GGA-PBEsol gives diffusion of As through the fcc Ir lattice (remark: the same calculation in r2SCAN missed its lab check) an E(substitutional As) − E(most stable As state there) of 0.00 eV and an excess energy of the As_Ir–V_Ir defect complex over the most favorable As state there of 1.32 eV. RPBE gives arsenic diffusion along the Σ5 (210)[001] symmetric tilt grain boundary in fcc rhodium (remark: the same calculation in r2SCAN missed its lab check) an E(substitutional As) − E(most stable As state there) of 0.00 eV, an excess energy of the As_Rh–V_Rh defect complex over the most favorable As state there of 1.04 eV and an interstitial or interstitialcy As defect energy, with the most stable As state there as zero of 0.48 eV.